Simulation summary

Within rev-vdW-DF2, Si-terminated CoSi2(111) slab with adsorbed cyclo[CH2CH2CH2CHCH] is found to have a shortest interfacial C–Si bond, adsorbate C to surface Si of 1.98 Å and a maximum C–C bond distance in the adsorbate of 1.60 Å.
iPr-amd adsorbed on Ni/Si-terminated NiSi(111) (iPr-amd: N,N'-diisopropylacetamidinate) was studied in rev-vdW-DF2, where its shortest interfacial C–Si bond, adsorbate C to surface Si equals 2.01 Å, its shortest interfacial N–Si bond, adsorbate N to surface Si equals 1.75 Å, its internal C-C bond length of the adsorbate equals 1.53 Å and its longest carbon-nitrogen bond length in the adsorbate equals 1.49 Å.